First-principles data

1:2 ordered perovskite Ba3MgTa2O9, gap: HSE06, wavelength: 589, thickness: 500
functional: r2SCAN with independent particles and HSE06's gap
difference in optical absorption threshold between polarizations: 0.01 eV
linear absorption coefficient at a wavelength of 589 nm: 0.00 per μm
maximum theoretical power conversion efficiency (PCE) of a solar absorber layer 500 nm thick: 0.0 %
high-frequency dielectric constant ε_∞ in the independent-particle approximation: 4.14
Abbe number: 37.4

orthorhombic Cs2LiTaTe4 (Fddd)
functional: r2SCAN+rVV10 with independent particles and HSE06's gap
difference in optical absorption threshold between polarizations: 0.52 eV
high-frequency dielectric constant ε_∞ in the independent-particle approximation: 5.43
maximum theoretical power conversion efficiency (PCE) of a solar absorber layer 500 nm thick: 17.4 %
linear absorption coefficient at a wavelength of 589 nm: 0.28 per μm

tetragonal Cu2BeSiTe4 (I-42m)
functional: r2SCAN with independent particles and HSE06's gap
difference in optical absorption threshold between polarizations: 0.26 eV
high-frequency dielectric constant ε_∞ in the independent-particle approximation: 9.67
maximum theoretical power conversion efficiency (PCE) of a solar absorber layer 500 nm thick: 20.5 %
linear absorption coefficient at a wavelength of 589 nm: 10.25 per μm

tetragonal In3AlP4 (I-42m)
functional: r2SCAN+rVV10 with independent particles and HSE06's gap
difference in optical absorption threshold between polarizations: 0.06 eV
high-frequency dielectric constant ε_∞ in the independent-particle approximation: 8.58
linear absorption coefficient at a wavelength of 589 nm: 1.02 per μm

tetragonal Cu2BeGeS4 (I-42m), gap: HSE06, wavelength: 589, thickness: 500
functional: r2SCAN with independent particles and HSE06's gap
difference in optical absorption threshold between polarizations: 0.41 eV
linear absorption coefficient at a wavelength of 589 nm: 2.79 per μm
maximum theoretical power conversion efficiency (PCE) of a solar absorber layer 500 nm thick: 24.5 %
high-frequency dielectric constant ε_∞ in the independent-particle approximation: 6.81

orthorhombic Ba2YInTe5 (Cmc21), gap: HSE06, wavelength: 750, thickness: 500
functional: r2SCAN with independent particles and HSE06's gap
difference in optical absorption threshold between polarizations: 0.01 eV
linear absorption coefficient at a wavelength of 750 nm: 1.78 per μm
maximum theoretical power conversion efficiency (PCE) of a solar absorber layer 500 nm thick: 28.1 %
high-frequency dielectric constant ε_∞ in the independent-particle approximation: 7.29

α-MnMoO4 (C2/m), gap: own, wavelength: 589, thickness: 100
functional: r2SCAN+U with independent particles and r2SCAN+U's gap
difference in optical absorption threshold between polarizations: 0.22 eV
linear absorption coefficient at a wavelength of 589 nm: 0.00 per μm
maximum theoretical power conversion efficiency (PCE) of a solar absorber layer 100 nm thick: 5.3 %
high-frequency dielectric constant ε_∞ in the independent-particle approximation: 4.63

tetragonal Be5Te3Se2 (I-4m2)
functional: r2SCAN with independent particles and HSE06's gap
difference in optical absorption threshold between polarizations: 0.19 eV
high-frequency dielectric constant ε_∞ in the independent-particle approximation: 6.39
maximum theoretical power conversion efficiency (PCE) of a solar absorber layer 500 nm thick: 1.0 %
linear absorption coefficient at a wavelength of 589 nm: 0.00 per μm

monoclinic Cd3Te2S (Cc)
functional: r2SCAN with independent particles and HSE06's gap
difference in optical absorption threshold between polarizations: 0.14 eV
high-frequency dielectric constant ε_∞ in the independent-particle approximation: 6.63
maximum theoretical power conversion efficiency (PCE) of a solar absorber layer 500 nm thick: 26.7 %
linear absorption coefficient at a wavelength of 589 nm: 4.10 per μm

orthorhombic CuAlSeS (I212121)
functional: r2SCAN with independent particles and HSE06's gap
difference in optical absorption threshold between polarizations: 0.21 eV
high-frequency dielectric constant ε_∞ in the independent-particle approximation: 6.02
maximum theoretical power conversion efficiency (PCE) of a solar absorber layer 500 nm thick: 6.6 %
linear absorption coefficient at a wavelength of 589 nm: 0.00 per μm

InSiTe3 (P-31m)
functional: r2SCAN with independent particles and HSE06's gap
difference in optical absorption threshold between polarizations: 0.08 eV
high-frequency dielectric constant ε_∞ in the independent-particle approximation: 11.92
maximum theoretical power conversion efficiency (PCE) of a solar absorber layer 500 nm thick: 14.2 %
linear absorption coefficient at a wavelength of 589 nm: 20.07 per μm

rhombohedral CdGaPS (R3m)
functional: r2SCAN+rVV10 with independent particles and HSE06's gap
difference in optical absorption threshold between polarizations: 0.30 eV
high-frequency dielectric constant ε_∞ in the independent-particle approximation: 7.12
linear absorption coefficient at a wavelength of 589 nm: 0.00 per μm

rhombohedral CuFeO3 (R-3), gap: HSE06, wavelength: 589, thickness: 500
functional: r2SCAN+U with independent particles and HSE06's gap
difference in optical absorption threshold between polarizations: 0.03 eV
linear absorption coefficient at a wavelength of 589 nm: 26.77 per μm
maximum theoretical power conversion efficiency (PCE) of a solar absorber layer 500 nm thick: 25.1 %
high-frequency dielectric constant ε_∞ in the independent-particle approximation: 9.92

rhombohedral Bi2MgSnO6 (R3), gap: HSE06, wavelength: 589, thickness: 500
functional: r2SCAN with independent particles and HSE06's gap
difference in optical absorption threshold between polarizations: 0.00 eV
linear absorption coefficient at a wavelength of 589 nm: 0.00 per μm
maximum theoretical power conversion efficiency (PCE) of a solar absorber layer 500 nm thick: 0.0 %
high-frequency dielectric constant ε_∞ in the independent-particle approximation: 4.86
Abbe number: 23.6

orthorhombic CaMoO3 (Pnma)
functional: r2SCAN+U with independent particles and r2SCAN+U's gap
difference in optical absorption threshold between polarizations: 0.13 eV
high-frequency dielectric constant ε_∞ in the independent-particle approximation: 6.12
linear absorption coefficient at a wavelength of 589 nm: 20.45 per μm
maximum theoretical power conversion efficiency (PCE) of a solar absorber layer 50 nm thick: 10.1 %

tetragonal Ba3Hf2O7 (I4/mmm), gap: HSE06, wavelength: 589, thickness: 500
functional: r2SCAN with independent particles and HSE06's gap
difference in optical absorption threshold between polarizations: 0.17 eV
linear absorption coefficient at a wavelength of 589 nm: 0.00 per μm
maximum theoretical power conversion efficiency (PCE) of a solar absorber layer 500 nm thick: 0.0 %
high-frequency dielectric constant ε_∞ in the independent-particle approximation: 3.92
Abbe number: 41.2

spinel Na2WO4, gap: HSE06, wavelength: 589, thickness: 500
functional: r2SCAN with independent particles and HSE06's gap
difference in optical absorption threshold between polarizations: 0.00 eV
linear absorption coefficient at a wavelength of 589 nm: 0.00 per μm
maximum theoretical power conversion efficiency (PCE) of a solar absorber layer 500 nm thick: 0.0 %
high-frequency dielectric constant ε_∞ in the independent-particle approximation: 3.22
Abbe number: 40.2

wurtz-stannite Cu2ZnSiS4
functional: r2SCAN+rVV10 with independent particles and HSE06's gap
difference in optical absorption threshold between polarizations: 0.24 eV
high-frequency dielectric constant ε_∞ in the independent-particle approximation: 6.27
maximum theoretical power conversion efficiency (PCE) of a solar absorber layer 500 nm thick: 5.2 %
linear absorption coefficient at a wavelength of 589 nm: 0.00 per μm

tetragonal Y2Ti2O5S2 (I4/mmm)
functional: r2SCAN with independent particles and HSE06's gap
difference in optical absorption threshold between polarizations: 0.03 eV
high-frequency dielectric constant ε_∞ in the independent-particle approximation: 5.65
maximum theoretical power conversion efficiency (PCE) of a solar absorber layer 500 nm thick: 5.6 %
linear absorption coefficient at a wavelength of 589 nm: 0.03 per μm

monoclinic RbMoBr3Cl3 (Cm)
functional: r2SCAN+U+rVV10 with independent particles and r2SCAN+U+rVV10's gap
difference in optical absorption threshold between polarizations: 0.23 eV
high-frequency dielectric constant ε_∞ in the independent-particle approximation: 6.56

orthorhombic Na5AsSe4Br2 (Amm2), gap: G0W0, wavelength: 589, thickness: 500
functional: r2SCAN with independent particles and G0W0's gap
difference in optical absorption threshold between polarizations: 0.39 eV
linear absorption coefficient at a wavelength of 589 nm: 0.00 per μm
maximum theoretical power conversion efficiency (PCE) of a solar absorber layer 500 nm thick: 1.2 %
high-frequency dielectric constant ε_∞ in the independent-particle approximation: 3.59
Abbe number: 19.1

trigonal InSiS3 (P-31m)
functional: r2SCAN+rVV10 with independent particles and HSE06's gap
difference in optical absorption threshold between polarizations: 0.01 eV
high-frequency dielectric constant ε_∞ in the independent-particle approximation: 6.46
maximum theoretical power conversion efficiency (PCE) of a solar absorber layer 500 nm thick: 3.6 %
linear absorption coefficient at a wavelength of 589 nm: 0.00 per μm

orthorhombic BaZn2O3 (Immm), gap: HSE06, wavelength: 589, thickness: 500
functional: r2SCAN with independent particles and HSE06's gap
difference in optical absorption threshold between polarizations: 0.37 eV
linear absorption coefficient at a wavelength of 589 nm: 0.00 per μm
maximum theoretical power conversion efficiency (PCE) of a solar absorber layer 500 nm thick: 0.3 %
high-frequency dielectric constant ε_∞ in the independent-particle approximation: 4.00
Abbe number: 29.5

orthorhombic AgZn2InSe4 (Pmn21), gap: HSE06, wavelength: 1550, thickness: 500
functional: r2SCAN+rVV10 with independent particles and HSE06's gap
difference in optical absorption threshold between polarizations: 0.13 eV
linear absorption coefficient at a wavelength of 1550 nm: 0.00 per μm
maximum theoretical power conversion efficiency (PCE) of a solar absorber layer 500 nm thick: 27.6 %
high-frequency dielectric constant ε_∞ in the independent-particle approximation: 6.63